Calculated properties

crystal, symmetry, functional, remark, result
TiVCo4, F-43m, MACE-MPA-0 (machine-learned potential), -, lowest q = 0 optical phonon frequency ν_opt (minus sign if imaginary) 35.58 cm^-1
TaNbCo3Cu, R3m, r²SCAN, "doubtful: a missing or small moment may come from starting with too little spin, or none", density of electronic states g(E) within roughly 0.2 eV on either side of the Fermi level 1.065 states/eV per atom